{"compound": "Be2CuBS4", "space_group": "No. 82", "method": "r2SCAN meta-GGA", "density [g cm⁻³]": 3.20, "energy above the convex hull of competing phases [meV atom⁻¹]": 39, "cohesive energy [eV per atom]": 4.48}
{"compound": "CdSbO2Br", "space_group": "No. 11", "method": "an optimally tuned hybrid (PBE-based, with a spin-orbit correction)", "theoretical smallest vertical gap minus fundamental gap at the optimally tuned hybrid level [eV]": 0.32}
{"compound": "MoO3·H2O", "space_group": "No. 36", "method": "r2SCAN, of the electrons alone, at long wavelengths", "linear birefringence": 0.497, "index of refraction (n)": 2.069}
{"compound": "WSn2MgO6", "space_group": "No. 146", "method": "r2SCAN with independent particles and HSE06's gap", "ion-clamped dielectric constant within the independent-particle approximation (IPA)": 4.83, "spread in the absorption edge across light polarizations [eV]": 0.23, "photovoltaic efficiency limit for an absorber thickness of 500 nm [%]": 5.3, "optical absorption coefficient α at 589 nm [per μm]": 0.00}
{"compound": "HgTl2GeSe4", "space_group": "No. 121", "system": "start: r²SCAN", "method": "G₀W₀@r2SCAN", "smallest direct quasiparticle gap from G0W0 on top of r2SCAN [eV]": 1.55, "G₀W₀/r²SCAN gap difference E_g(direct) − E_g(fundamental) [eV]": 0.02}
{"compound": "MgY3N", "space_group": "No. 221", "method": "r2SCAN meta-GGA", "300 K resistivity of 8-nm-wide square nanowires calculated with the r²SCAN functional [micro-ohm cm]": 199.2}
{"compound": "AlMg3Sr2", "space_group": "No. 194", "method": "r2SCAN meta-GGA", "density [g cm⁻³]": 2.64, "energy above the convex hull of competing phases [meV atom⁻¹]": 9, "cohesive energy [eV per atom]": 2.20, "density of states at the Fermi energy [per eV per atom]": 0.45}
{"compound": "spinel Y2CdS4", "space_group": "Fd-3m", "system": "temperature: 300, mass of: Cd, mass: 24.3", "method": "Boltzmann equation in r2SCAN, with Cd's mass set to 24.3", "directionally averaged κ_L at 300 K from the r2SCAN phonon BTE with one element's mass altered [W/(m K)]": 7.09, "maximum directional κ_L at 300 K from the r2SCAN phonon Boltzmann transport equation with one element's mass modified [W/(m K)]": 7.09, "lowest directional κ_L at 300 K (r2SCAN, phonon BTE, mass of one element altered) [W/(m K)]": 7.09, "r2SCAN-BTE phonon thermal conductivity anisotropy factor (highest/lowest direction) at 300 K after changing the atomic mass of one element": 1.00, "isotopically pure average lattice thermal conductivity at 300 K (r2SCAN, BTE, one element's mass changed) [W/(m K)]": 7.11, "mean fractional linewidth ⟨Γ/ω⟩ at T = 300 K from the phonon BTE (r2SCAN, one element assigned a different mass) [%]": 1.4}
{"compound": "PdK2H3", "space_group": "No. 63", "method": "r2SCAN+rVV10", "charge-current spin polarization P_j (majority spin positive) [%]": 0.0, "root mean square Fermi velocity [10⁵ m/s]": 5.86, "minimum plasma energy ħω_p over all directions [eV]": 0.69, "ρ × λ [10⁻¹⁶ Ω m²]": 46.7, "ρλ along the best axis [10⁻¹⁶ Ω m²]": 26.0, "ρλ figure of merit along the least favorable axis [10⁻¹⁶ Ω m²]": 326.1}
{"compound": "HgLi2Na5", "space_group": "No. 123", "method": "r2SCAN meta-GGA", "formation energy per atom [eV per atom]": -0.09}
{"compound": "BiLaO2Te", "space_group": "No. 141", "method": "r2SCAN+rVV10", "density [g cm⁻³]": 8.02, "energy above the convex hull of competing phases [meV atom⁻¹]": 21, "cohesive energy [eV per atom]": 5.17}
{"compound": "HgI2O6", "space_group": "No. 4", "method": "r2SCAN meta-GGA", "remark": "without LO-TO splitting", "highest-frequency Γ mode without LO–TO splitting [cm⁻¹]": 792}
{"compound": "LaNi4Ge", "space_group": "P-6m2", "method": "r2SCAN meta-GGA", "formation energy per atom [eV per atom]": -0.38}
{"compound": "Th2La", "space_group": "No. 166", "method": "r2SCAN meta-GGA", "net spin moment [μB per atom]": 0.00}
{"compound": "Si7AsH7", "space_group": "No. 6", "method": "r2SCAN+rVV10", "conduction-band density of states effective mass [m_0]": 0.51, "m*_e along the lightest axis [m_0]": 0.14, "effective electron mass m_n* in the direction of largest mass [m_0]": 1.34, "energy separation to the next conduction band at the CBM [eV]": 1.06, "hole density-of-states effective mass [m_0]": 1.84, "lowest hole effective mass in any crystal direction [m_0]": 0.17}
{"compound": "NaHgP", "space_group": "P63/mmc", "method": "HSE06 hybrid DFT", "theoretical VBM–CBM gap [eV]": 0.00}